{"compound": "orthorhombic intermetallic IrRuCu2Al4", "space_group": "Cmm2", "method": "r2SCAN+SOC", "density of states N(E) averaged over approximately E_F ± 0.2 eV [states/eV per atom]": 0.331}
{"compound": "tetragonal intermetallic TaWMoRh", "space_group": "P4mm", "method": "HSEsol", "density of states N(E) averaged over approximately E_F ± 0.2 eV [states/eV per atom]": 0.699, "mean magnitude of the group velocity on the Fermi surface [10⁵ m/s]": 4.216}
{"compound": "hexagonal zirconium tungsten nitride (Zr2W3N5)", "space_group": "P-6m2", "method": "LDA", "density of states N(E) averaged over approximately E_F ± 0.2 eV [states/eV per atom]": 0.295}
{"compound": "tetragonal intermetallic PtAu3", "space_group": "P4/mmm", "method": "HSE06", "density of states N(E) averaged over approximately E_F ± 0.2 eV [states/eV per atom]": 0.314, "mean magnitude of the group velocity on the Fermi surface [10⁵ m/s]": 10.36}